Simulation summary

RPBE predicts that the (101) surface plane of La4Zn3Bi8 in I-42m has a RPBE molecular adsorption energy of NH3 of -0.67 eV.
RPBE predicts that the (100) surface plane of LiSc3Te4 in I4/mmm has a RPBE molecular adsorption energy of NH3 of -0.68 eV.
RPBE predicts that the (001) surface plane of Ba4Ga3Si in Pmm2 has a RPBE molecular adsorption energy of NH3 of -0.39 eV.
RPBE gives the (102) surface plane of MgGa2SiAs4 in I-42m a RPBE molecular adsorption energy of NH3 of -0.91 eV.